When Al at the Zr position complexed with Y at the Zr position (Al_Zr–Y_Zr) in monoclinic ZrO₂ in P2₁/c, No. 14 (charge -1, spin 1/2, about C1 symmetry, nucleus: Zr with 7 O at 2.03 to 2.33 Å, 3.72 Å from the atom with the most spin) is calculated with PBEsol on HSE06 geometries (remark: this charge is never the stable one; the isotropic part lacks core polarization), the b(⁹¹Zr) (axial hf coupling, A∥ = a + 2b) is -1.28 MHz.